First-principles data

Cu2In (space group Cmcm); MACE-MPA-0 (machine-learned potential); total energy with respect to the Fd3̄m structure 46.21 meV/atom
Mg₂GeO₄ (space group Imma, no. 74); HSE06 (remark: doubtful: it includes the strain energy of another functional's geometry); total energy with respect to the Fd3̄m structure 48.67 meV/atom
MgAl₂O₄ (space group Imma, no. 74); SCAN (remark: doubtful: it includes the strain energy of another functional's geometry); total energy with respect to the Fd3̄m structure 37.26 meV/atom
Ti₂C (space group Pbcn, no. 60); WC (remark: doubtful: it includes the strain energy of another functional's geometry); total energy with respect to the Fd3̄m structure 54.33 meV/atom
inverse spinel Mg₂TiO₄ (space group Imma, no. 74); PBEsol; total energy with respect to the Fd3̄m structure 22.85 meV/atom